* WTiTeSe3, free-standing 2D crystal: DFT-LDA (remark: doubtful: it includes the strain energy of another functional's geometry) mixing enthalpy ΔH_mix with respect to WTiTe4 and WTiSe4 in the same 2D structure -3.825 meV per atom